Calculated properties

[LAK on r2SCAN geometries] amorphous In-Zn oxide (In:Zn = 2:1), O atom (bonded to 3 In and 1 Zn; 3.08 Å from the defect) at an O vacancy (charge 0; the missing O was bonded to 1 In and 2 Zn; nearest metals Zn at 1.7 Å, In at 1.8 Å, Zn at 2.4 Å, In at 3.5 Å and In at 3.5 Å) (remark: such values missed their lab check; a learned potential made the glass; includes a lasting rearrangement of the glass): ¹⁷O C_Q = 3.23 MHz